r²SCAN predicts that N2 Ti3 (R3m, rhombohedral) has a calculated energy band gap of 0.00 eV.

PBEsol predicts that Rb2InScS4 (P2/m) (on the lattice of Rb2YScS4) has a min. optical phonon freq. at Γ (imag. as negative) of 58.88 cm⁻¹, a mean electronic dielectric constant ε∞ of 5.929 and a long-wavelength index of refraction (isotropic average) of 2.435.

PBEsol gives Hf1 N2 Sc2 (Immm, orthorhombic) (remark: without LO-TO splitting) an ω_max(Γ) of 548 cm⁻¹.

r²SCAN predicts that Ag9 Au1 (P4/mmm, tetragonal) has an atomic volume of 17.3 A^3/atom.